Relaxed structures from a DFT study of C on Sb's site at the Al core of the 30° Shockley partial in AlSb (F-43m)

They can include metastable forms and reference structures, such as a clean host or a free molecule. Learned potentials proposed many of the starting structures, and made any amorphous part.

The defect in the perfect supercell (Al288CSb287), relaxed in r2SCAN:
576
Lattice="22.7057 -21.4071 0 22.7057 21.4071 0 0 0 17.4789" pbc="T T T"
Sb 17.662 -15.167 -0.001
Al 20.184 -14.272 -0.001
Sb 12.616 -11.596 0.001
Sb 20.188 -11.594 0
Al 15.14 -10.702 0.001
Al 22.713 -10.703 0
Sb 15.142 -8.023 0.001
Sb 22.724 -8.026 0.001
Al 10.088 -7.134 0
Al 17.668 -7.131 0.001
Al 25.255 -7.142 -0.001
Sb 10.089 -4.456 -0.001
Sb 17.663 -4.453 0
Sb 25.243 -4.464 -0.001
Al 12.613 -3.56 0
Al 20.189 -3.566 0.001
Sb 12.612 -0.881 -0.002
Sb 20.185 -0.889 0
Sb 27.761 -0.905 -0.001
Al 15.133 0.019 0
Al 22.711 -0.002 0.001
Al 30.289 -0.026 0
Sb 22.707 2.675 0
Sb 30.281 2.656 0.002
Al 17.655 3.58 -0.002
Al 25.232 3.562 0.001
Al 32.801 3.558 0.001
Al 40.363 3.56 -0.002
Sb 25.228 6.24 0
Sb 32.799 6.238 0.001
Al 20.175 7.14 0
Al 27.753 7.126 0.001
Al 35.322 7.132 0.001
Sb 27.75 9.805 -0.001
Al 15.097 10.733 0.007
Al 30.272 10.7 0
Sb 30.27 13.379 -0.001
Al 25.211 14.268 -0.002
Sb 34.039 -8.012 2.025
Al 29.124 -7.153 2.118
Al 31.588 -3.669 2.119
Sb 13.844 6.309 2.146
Sb 18.851 13.385 2.145
Al 21.444 -17.839 2.183
Sb 21.451 -15.161 2.183
Sb 29.015 -15.156 2.182
Al 16.4 -14.274 2.184
Al 23.975 -14.267 2.182
Sb 16.402 -11.595 2.185
Sb 23.982 -11.59 2.182
Sb 31.545 -11.578 2.168
Al 11.353 -10.704 2.186
Al 18.927 -10.701 2.186
Al 26.51 -10.699 2.176
Al 34.075 -10.676 2.16
Sb 11.353 -8.025 2.186
Sb 18.932 -8.023 2.186
Sb 26.568 -8.025 2.157
Al 36.562 -7.165 2.161
Al 13.878 -7.132 2.187
Al 21.461 -7.136 2.186
Sb 6.301 -4.458 2.182
Sb 13.876 -4.453 2.185
Sb 21.454 -4.459 2.185
Sb 29.04 -4.479 2.17
Sb 36.569 -4.477 2.168
Al 8.825 -3.562 2.183
Al 16.4 -3.558 2.186
Al 23.981 -3.573 2.184
Al 39.083 -3.579 2.18
Sb 31.56 -0.967 2.159
Sb 1.253 -0.895 2.181
Sb 8.827 -0.883 2.181
Sb 16.396 -0.879 2.184
Sb 23.974 -0.895 2.186
Sb 39.101 -0.899 2.183
Al 3.776 0.001 2.182
Al 11.349 0.017 2.181
Al 18.923 0.006 2.186
Al 26.501 -0.012 2.184
Al 34.062 -0.023 2.177
Al 41.62 -0.005 2.183
Sb 3.782 2.678 2.182
Sb 11.348 2.697 2.178
Sb 18.918 2.682 2.183
Sb 26.495 2.667 2.186
Sb 34.061 2.659 2.183
Sb 41.628 2.673 2.183
Al 6.305 3.576 2.182
Al 13.86 3.621 2.168
Al 21.444 3.569 2.186
Al 29.021 3.551 2.187
Al 36.582 3.556 2.183
Sb 21.44 6.245 2.184
Sb 29.016 6.232 2.186
Sb 36.584 6.237 2.184
Al 23.964 7.133 2.185
Al 31.537 7.129 2.186
Al 8.829 7.159 2.18
Al 16.382 7.152 2.179
Sb 16.38 9.824 2.176
Sb 23.96 9.81 2.183
Sb 31.535 9.808 2.185
Al 18.899 10.711 2.178
Al 26.484 10.697 2.185
Sb 26.478 13.376 2.183
Al 21.39 14.266 2.166
Al 29.003 14.271 2.184
Sb 21.424 16.943 2.178
Al 23.95 17.834 2.18
Al 32.823 -7.156 4.292
Al 25.284 -7.144 4.349
Sb 22.705 -18.732 4.368
Al 25.227 -17.838 4.368
Sb 17.665 -15.162 4.369
Sb 25.231 -15.162 4.368
Al 20.189 -14.269 4.368
Al 27.754 -14.268 4.367
Sb 12.617 -11.597 4.37
Sb 20.193 -11.591 4.369
Sb 27.761 -11.593 4.366
Al 15.141 -10.702 4.371
Al 22.72 -10.701 4.367
Al 30.288 -10.708 4.359
Sb 15.145 -8.023 4.372
Sb 22.745 -8.024 4.361
Sb 30.298 -8.033 4.357
Al 10.085 -7.134 4.37
Al 17.672 -7.13 4.374
Sb 10.087 -4.455 4.368
Sb 17.664 -4.45 4.372
Sb 25.251 -4.467 4.365
Sb 32.811 -4.481 4.358
Sb 40.355 -4.462 4.365
Al 5.034 -3.569 4.367
Al 12.611 -3.558 4.369
Al 20.192 -3.566 4.372
Al 27.78 -3.588 4.36
Al 35.329 -3.583 4.359
Sb 5.039 -0.892 4.367
Sb 12.609 -0.879 4.367
Sb 20.186 -0.889 4.371
Sb 27.768 -0.91 4.365
Sb 35.324 -0.903 4.367
Sb 42.884 -0.894 4.368
Al 7.562 0.004 4.367
Al 15.129 0.026 4.364
Al 22.713 -0.003 4.373
Al 30.302 -0.05 4.35
Al 37.843 -0.007 4.368
Sb 30.288 2.638 4.362
Sb 7.565 2.681 4.367
Sb 15.122 2.708 4.356
Sb 22.706 2.675 4.372
Sb 37.846 2.672 4.369
Al 10.086 3.581 4.367
Al 17.653 3.579 4.367
Al 25.233 3.56 4.372
Al 32.803 3.553 4.368
Al 40.368 3.566 4.369
Sb 25.227 6.239 4.371
Sb 32.8 6.234 4.369
Sb 10.087 6.256 4.365
Sb 17.647 6.254 4.364
Al 20.172 7.142 4.366
Al 27.753 7.123 4.373
Al 35.322 7.13 4.37
Al 12.606 7.159 4.364
Sb 12.603 9.832 4.362
Sb 20.169 9.818 4.363
Sb 27.748 9.803 4.371
Al 15.128 10.708 4.37
Al 22.692 10.704 4.366
Al 30.27 10.7 4.37
Sb 15.117 13.382 4.363
Sb 22.671 13.381 4.354
Sb 30.265 13.379 4.37
Al 17.636 14.267 4.363
Al 25.201 14.267 4.362
Sb 25.216 16.945 4.366
Al 20.169 17.835 4.367
Al 22.7 21.405 4.368
Al 21.445 -17.838 6.554
Sb 21.448 -15.161 6.554
Sb 29.013 -15.16 6.553
Al 16.404 -14.271 6.555
Al 23.971 -14.269 6.554
Sb 16.406 -11.592 6.555
Sb 23.978 -11.593 6.554
Sb 31.537 -11.59 6.555
Al 11.352 -10.706 6.555
Al 18.932 -10.699 6.555
Al 26.505 -10.705 6.554
Al 34.059 -10.692 6.556
Sb 11.352 -8.026 6.554
Sb 18.948 -8.021 6.554
Sb 26.519 -8.029 6.555
Sb 34.046 -8.018 6.556
Al 13.877 -7.131 6.555
Al 21.483 -7.137 6.555
Al 29.047 -7.146 6.556
Al 36.57 -7.142 6.556
Sb 6.297 -4.46 6.553
Sb 13.875 -4.451 6.554
Sb 21.461 -4.459 6.554
Sb 29.03 -4.471 6.556
Sb 36.579 -4.464 6.556
Al 8.822 -3.565 6.554
Al 16.397 -3.551 6.554
Al 23.99 -3.578 6.555
Al 31.558 -3.599 6.557
Al 39.099 -3.574 6.554
Sb 1.256 -0.894 6.553
Sb 8.824 -0.887 6.553
Sb 16.39 -0.869 6.554
Sb 23.981 -0.9 6.555
Sb 31.55 -0.919 6.555
Sb 39.103 -0.895 6.554
Al 3.778 0 6.553
Al 11.347 0.01 6.554
Al 18.92 0.008 6.554
Al 26.509 -0.017 6.555
Al 34.068 -0.016 6.555
Al 41.624 -0.002 6.554
Sb 3.782 2.677 6.553
Sb 11.347 2.687 6.553
Sb 18.914 2.685 6.554
Sb 26.498 2.662 6.554
Sb 34.064 2.665 6.555
Sb 41.628 2.675 6.554
Al 29.029 3.533 6.555
Al 6.304 3.572 6.553
Al 13.868 3.587 6.554
Al 21.44 3.572 6.555
Al 36.585 3.563 6.555
Sb 21.434 6.249 6.554
Sb 29.019 6.218 6.554
Sb 36.586 6.242 6.555
Sb 13.864 6.262 6.554
Al 8.83 7.143 6.554
Al 16.39 7.143 6.554
Al 23.96 7.135 6.554
Al 31.537 7.126 6.555
Sb 16.39 9.817 6.555
Sb 23.956 9.813 6.553
Sb 31.535 9.806 6.554
Al 18.911 10.706 6.554
Al 26.48 10.699 6.554
Sb 18.902 13.382 6.554
Sb 26.465 13.378 6.553
Al 21.424 14.268 6.553
Al 28.994 14.269 6.554
Sb 21.433 16.946 6.553
Al 23.955 17.836 6.553
Sb 22.705 -18.731 8.739
Al 25.227 -17.838 8.74
Sb 17.666 -15.162 8.74
Sb 25.231 -15.162 8.739
Al 20.189 -14.268 8.741
Al 27.755 -14.268 8.74
Sb 12.617 -11.597 8.739
Sb 20.194 -11.591 8.74
Sb 27.761 -11.594 8.742
Al 15.141 -10.702 8.739
Al 22.72 -10.701 8.742
Sb 15.145 -8.023 8.737
Sb 22.746 -8.024 8.748
Al 10.085 -7.134 8.738
Al 17.672 -7.13 8.736
Sb 10.087 -4.455 8.739
Sb 17.664 -4.45 8.736
Sb 25.25 -4.467 8.745
Sb 40.356 -4.462 8.742
Al 5.035 -3.569 8.74
Al 12.611 -3.559 8.74
Al 20.192 -3.566 8.738
Sb 5.039 -0.892 8.739
Sb 12.609 -0.88 8.74
Sb 20.186 -0.889 8.737
Sb 27.767 -0.909 8.745
Sb 35.325 -0.903 8.743
Sb 42.884 -0.894 8.74
Al 7.562 0.004 8.739
Al 15.129 0.025 8.744
Al 22.713 -0.003 8.738
Al 37.844 -0.007 8.741
Sb 30.288 2.638 8.748
Sb 7.565 2.681 8.739
Sb 22.706 2.675 8.737
Sb 37.846 2.672 8.74
Al 10.086 3.58 8.74
Al 17.652 3.579 8.741
Al 25.233 3.56 8.738
Al 32.803 3.553 8.742
Al 40.368 3.567 8.741
Sb 25.227 6.239 8.737
Sb 32.8 6.234 8.74
Sb 10.087 6.255 8.742
Sb 17.647 6.254 8.745
Al 20.171 7.142 8.742
Al 27.753 7.123 8.736
Al 35.322 7.13 8.741
Al 12.607 7.157 8.746
Sb 12.605 9.83 8.747
Sb 20.169 9.819 8.744
Sb 27.748 9.803 8.736
Al 15.129 10.708 8.741
Al 22.692 10.704 8.741
Al 30.27 10.7 8.738
Sb 15.119 13.381 8.746
Sb 30.266 13.379 8.736
Al 17.638 14.268 8.745
Al 25.202 14.267 8.745
Sb 25.216 16.945 8.74
Al 20.17 17.836 8.74
Al 22.7 21.406 8.739
Al 30.288 -10.708 8.752
Sb 30.299 -8.033 8.753
Al 32.825 -7.157 8.821
Al 25.284 -7.144 8.762
Sb 32.811 -4.482 8.755
Al 27.779 -3.588 8.752
Al 35.329 -3.583 8.753
Al 30.302 -0.05 8.761
Sb 15.122 2.707 8.751
Sb 22.672 13.381 8.752
Al 21.445 -17.839 10.925
Sb 21.451 -15.161 10.926
Sb 29.016 -15.155 10.926
Al 16.401 -14.274 10.926
Al 23.976 -14.267 10.927
Sb 16.403 -11.595 10.924
Sb 23.982 -11.59 10.927
Sb 31.548 -11.577 10.941
Al 11.353 -10.704 10.924
Al 18.927 -10.701 10.924
Al 26.51 -10.699 10.932
Al 34.077 -10.674 10.948
Sb 11.353 -8.025 10.922
Sb 18.932 -8.023 10.922
Al 36.561 -7.166 10.948
Al 13.878 -7.132 10.922
Al 21.461 -7.136 10.924
Sb 6.302 -4.458 10.924
Sb 13.876 -4.453 10.923
Sb 21.454 -4.459 10.924
Sb 29.039 -4.477 10.942
Sb 36.57 -4.478 10.942
Al 8.825 -3.561 10.924
Al 16.4 -3.558 10.923
Al 23.981 -3.573 10.927
Al 39.083 -3.58 10.927
Sb 1.253 -0.895 10.926
Sb 8.827 -0.882 10.925
Sb 16.396 -0.879 10.923
Sb 23.974 -0.895 10.924
Sb 39.101 -0.9 10.927
Al 3.776 0.001 10.925
Al 11.349 0.017 10.926
Al 18.923 0.006 10.923
Al 26.501 -0.012 10.927
Al 34.063 -0.023 10.932
Al 41.62 -0.005 10.926
Sb 3.782 2.678 10.925
Sb 11.348 2.697 10.928
Sb 18.918 2.682 10.924
Sb 26.495 2.667 10.924
Sb 34.062 2.659 10.927
Sb 41.628 2.674 10.926
Al 6.305 3.576 10.925
Al 13.86 3.622 10.94
Al 21.444 3.569 10.923
Al 29.021 3.551 10.924
Al 36.583 3.556 10.927
Sb 21.44 6.246 10.923
Sb 29.015 6.232 10.922
Sb 36.584 6.237 10.926
Al 23.964 7.133 10.923
Al 31.537 7.129 10.924
Al 8.83 7.159 10.927
Al 16.383 7.154 10.931
Sb 16.379 9.825 10.935
Sb 23.96 9.811 10.923
Sb 31.535 9.808 10.923
Al 18.898 10.711 10.93
Al 26.484 10.697 10.923
Sb 26.479 13.376 10.924
Al 21.389 14.266 10.94
Al 29.003 14.271 10.924
Sb 21.425 16.943 10.929
Al 23.95 17.834 10.926
Sb 26.569 -8.024 10.952
Al 29.125 -7.151 10.991
Al 31.587 -3.669 10.992
Sb 31.561 -0.967 10.952
Sb 13.845 6.309 10.963
Sb 18.85 13.386 10.963
Sb 34.037 -8.012 11.088
Sb 22.705 -18.734 13.11
Al 25.228 -17.835 13.111
Sb 17.662 -15.168 13.11
Sb 25.238 -15.159 13.111
Al 20.185 -14.272 13.11
Al 27.762 -14.257 13.114
Sb 12.616 -11.596 13.109
Sb 20.188 -11.594 13.109
Sb 27.77 -11.586 13.114
Al 15.14 -10.702 13.109
Al 22.713 -10.703 13.109
Al 30.292 -10.679 13.139
Sb 15.142 -8.024 13.108
Sb 22.725 -8.026 13.108
Al 10.088 -7.134 13.108
Al 17.668 -7.131 13.108
Al 25.256 -7.141 13.111
Sb 10.089 -4.456 13.108
Sb 17.662 -4.453 13.108
Sb 25.243 -4.464 13.112
Sb 40.336 -4.472 13.114
Al 5.038 -3.565 13.109
Al 12.613 -3.56 13.108
Al 20.189 -3.566 13.109
Al 27.772 -3.584 13.123
Al 35.303 -3.597 13.14
Sb 5.044 -0.886 13.109
Sb 12.612 -0.882 13.108
Sb 20.185 -0.889 13.108
Sb 27.762 -0.905 13.111
Sb 35.319 -0.915 13.114
Sb 42.877 -0.902 13.111
Al 7.565 0.014 13.11
Al 15.133 0.018 13.108
Al 22.711 -0.002 13.11
Al 30.29 -0.026 13.112
Al 37.835 -0.02 13.114
Al 45.4 -0.004 13.111
Sb 7.571 2.693 13.11
Sb 15.129 2.698 13.11
Sb 22.707 2.675 13.108
Sb 30.281 2.656 13.108
Sb 37.843 2.662 13.112
Al 10.09 3.599 13.113
Al 17.655 3.58 13.11
Al 25.232 3.562 13.109
Al 32.801 3.558 13.11
Al 40.363 3.56 13.111
Sb 25.228 6.24 13.108
Sb 32.799 6.237 13.108
Sb 10.092 6.279 13.114
Sb 17.651 6.255 13.111
Al 20.175 7.14 13.109
Al 27.753 7.126 13.108
Al 35.322 7.132 13.11
Sb 20.17 9.815 13.11
Sb 27.749 9.805 13.108
Al 15.097 10.733 13.107
Al 22.693 10.702 13.109
Al 30.272 10.7 13.108
Sb 22.684 13.379 13.11
Sb 30.27 13.379 13.108
Al 25.211 14.269 13.108
Sb 25.221 16.947 13.108
Al 20.155 17.827 13.114
Sb 30.445 -8.016 13.182
Sb 32.844 -4.625 13.181
Al 12.582 7.253 13.156
Sb 12.55 9.952 13.211
Sb 14.985 13.397 13.214
Al 17.54 14.261 13.157
Al 33.095 -7.35 13.624
Al 21.431 -17.853 15.293
Sb 21.442 -15.173 15.293
Sb 29.061 -15.104 15.293
Al 16.401 -14.272 15.294
Al 23.966 -14.275 15.293
Sb 16.402 -11.594 15.294
Sb 23.971 -11.598 15.294
Sb 31.658 -11.456 15.294
Al 11.353 -10.705 15.294
Al 18.927 -10.701 15.294
Al 26.497 -10.705 15.294
Al 34.058 -10.071 15.293
Sb 11.353 -8.026 15.293
Sb 18.932 -8.023 15.294
Sb 26.515 -8.03 15.294
C 34.059 -8.029 15.296
Al 35.981 -7.348 15.293
Al 29.054 -7.169 15.296
Al 13.878 -7.132 15.294
Al 21.461 -7.136 15.294
Sb 36.495 -4.624 15.294
Sb 6.303 -4.458 15.292
Sb 13.876 -4.453 15.293
Sb 21.451 -4.458 15.294
Sb 29.043 -4.481 15.295
Al 39.015 -3.661 15.293
Al 8.826 -3.563 15.293
Al 16.399 -3.558 15.294
Al 23.978 -3.572 15.295
Al 31.58 -3.599 15.296
Sb 39.067 -0.96 15.294
Sb 1.263 -0.887 15.293
Sb 8.828 -0.884 15.293
Sb 16.395 -0.879 15.293
Sb 23.973 -0.895 15.294
Sb 31.547 -0.917 15.295
Al 3.786 0.017 15.293
Al 11.35 0.014 15.293
Al 18.922 0.005 15.294
Al 26.5 -0.01 15.295
Al 34.062 -0.012 15.295
Al 41.59 -0.038 15.294
Sb 41.614 2.649 15.294
Sb 3.801 2.698 15.293
Sb 11.35 2.692 15.293
Sb 18.919 2.682 15.293
Sb 26.494 2.669 15.294
Sb 34.062 2.668 15.294
Al 6.325 3.616 15.293
Al 13.866 3.602 15.293
Al 21.444 3.569 15.294
Al 29.02 3.551 15.294
Al 36.583 3.561 15.294
Sb 21.44 6.246 15.293
Sb 29.016 6.232 15.294
Sb 36.584 6.241 15.294
Sb 13.863 6.281 15.294
Al 23.964 7.133 15.294
Al 31.537 7.129 15.294
Al 16.388 7.162 15.293
Al 8.883 7.253 15.293
Sb 16.37 9.833 15.295
Sb 23.961 9.81 15.293
Sb 31.536 9.808 15.293
Al 18.894 10.704 15.293
Al 26.485 10.698 15.293
Sb 18.885 13.38 15.294
Sb 26.479 13.377 15.293
Al 21.412 14.27 15.292
Al 29.004 14.27 15.293
Sb 21.433 16.946 15.293
Al 23.957 17.841 15.293
Al 33.098 -7.351 16.97
Al 30.291 -10.68 17.448
Sb 30.446 -8.017 17.407
Sb 32.844 -4.625 17.409
Al 35.304 -3.597 17.448
Al 12.582 7.255 17.433
Sb 12.55 9.954 17.376
Sb 14.983 13.395 17.373
Al 17.537 14.259 17.433
Sb 22.704 -18.734 17.476
Al 25.228 -17.835 17.475
Sb 25.237 -15.159 17.475
Al 27.762 -14.259 17.473
Sb 27.769 -11.587 17.473
Sb 40.336 -4.474 17.471
Al 5.038 -3.565 17.477
Al 27.773 -3.585 17.468
Sb 5.044 -0.886 17.476
Sb 35.32 -0.914 17.474
Sb 42.876 -0.902 17.476
Al 7.565 0.014 17.475
Al 37.836 -0.018 17.474
Al 45.4 -0.004 17.475
Sb 7.571 2.693 17.475
Sb 15.129 2.698 17.476
Sb 37.843 2.663 17.477
Al 10.09 3.6 17.472
Sb 10.092 6.279 17.471
Sb 17.651 6.255 17.476
Sb 20.169 9.816 17.475
Al 22.693 10.702 17.476
Sb 22.684 13.379 17.475
Sb 25.221 16.946 17.476
Al 20.154 17.827 17.472
